Crystal & System & Method & Remark & Result \\
\hline
reaction Ru(C2H5)(Cp)* → Ru(C2H5)* + (Cp)* on Ru(10-11) & - & rev-vdW-DF2 & this method puts whole depositions too far uphill & surface reaction energy ΔE, each adsorbate in its own cell -0.72 eV \\
gaseous SiF3(NEtMe) & name: (ethylmethylamino)trifluorosilane & ωB97M-V without VV10//ωB97X-D3(BJ) & not checked against measurements & mean static electronic polarisability 10.0 Å³ \\